{"compound": "BaPtAs", "space_group": "P213", "method": "DFT-PBEsol", "electrical resistivity of a square nanowire 8 nm wide at 300 K [μΩ cm]": 226.4}
{"compound": "A15 Mo3Sn", "space_group": "Pm-3n", "method": "the Boltzmann equation for a metal (r2SCAN, scaled by Ziman's formula, with PBEsol's spin-orbit correction)", "phonon contribution to the resistivity at 77 K from Ziman's formula with the r2SCAN functional and any spin-orbit coupling (SOC) correction [μΩ cm]": 2.38}